DFT results

compound; case; functional; remark; result
freestanding ZrO2 membrane with (100) faces and 6 cation layers, derived from the tetragonal P42/nmc polymorph; indexed on a 3.6 × 3.6 × 5.2 Å cell, bare; r2SCAN+rVV10; "not checked against measurements; the film left that phase as it relaxed, and what it became depends on the search"; "mean cation Bader charge in cation layer 1 (counted from the surface, mean of both faces) 2.62 e; mean cation Bader charge in cation layer 2 (counted from the surface, mean of both faces) 2.64 e; mean cation Bader charge in cation layer 3 (counted from the surface, mean of both faces) 2.66 e"
free-standing (110) slab of polar orthorhombic (Pca21) HfO2 with 8 cation layers; polar axis c, with 3 HF taken up on each face per 36 Å² cell; r2SCAN+rVV10; not checked against measurements; "mean cation Bader charge in cation layer 1 (counted from the surface, mean of both faces) 2.71 e; mean cation Bader charge in cation layer 2 (counted from the surface, mean of both faces) 2.67 e; mean cation Bader charge in cation layer 3 (counted from the surface, mean of both faces) 2.66 e; mean cation Bader charge in cation layer 4 (counted from the surface, mean of both faces) 2.66 e"
free-standing (111) slab of polar orthorhombic (Pca21) Hf0.5Zr0.5O2 with 5 cation layers; polar axis c, Hf and Zr in alternate planes, with 2 H2O taken up on each face per 45 Å² cell; r2SCAN+rVV10; not checked against measurements; "mean cation Bader charge in cation layer 1 (counted from the polarization's positive face) 2.67 e; mean cation Bader charge in cation layer 2 (counted from the polarization's positive face) 2.67 e; mean cation Bader charge in cation layer 3 (counted from the polarization's positive face) 2.67 e; mean cation Bader charge in cation layer 4 (counted from the polarization's positive face) 2.68 e; mean cation Bader charge in cation layer 5 (counted from the polarization's positive face) 2.67 e"